Computed values

Compound; Symmetry; System; Theory; Computed band-gap energy [eV]
Zr2HfS5Te; No. 1; -2% isotropic strain within the (001) plane; HSE06+D3; 1.1